[HSE06 ΔSCF on r²SCAN geometries] InGaZnO₄ with an amorphous structure, Ga atom (with a share of the trapped electrons; neighbours O at 1.85, 1.93 and 1.97 Å; nearest metal Zn at 2.42 Å; 1.53 Å from the defect) at an O vacancy (charge 0; the missing O was bonded to 1 Ga and 3 Zn; nearest metals Ga at 1.5 Å, Zn at 1.5 Å, Zn at 2.6 Å, Zn at 2.7 Å and Ga at 3.6 Å) (remark: not checked against measurements; a learned potential made the glass): core-level Ga 2p binding-energy shift (relative to its element's mean in the defect-free film) = -0.29 eV
[LAK ΔSCF on r²SCAN geometries] Ga₂O₃ with an amorphous structure, Ga atom (neighbours O at 1.88, 1.91, 1.97 and 2.35 Å; H at 1.54 Å; nearest metal Ga at 3.08 Å; 1.54 Å from the defect) at an O vacancy holding one H (charge -1; as H on metal; the missing O was bonded to 3 Ga; nearest metals Ga at 1.7 Å, Ga at 1.9 Å, Ga at 2.3 Å, Ga at 3.4 Å and Ga at 3.6 Å) (remark: not checked against measurements; a learned potential made the glass; metals trap two of the electrons, and in HSE06 such forms are almost never as stable as charge +1; without the cell's charged background, about 0.2 eV higher per unit of positive charge): core-level Ga 2p binding-energy shift (relative to its element's mean in the defect-free film) = -0.06 eV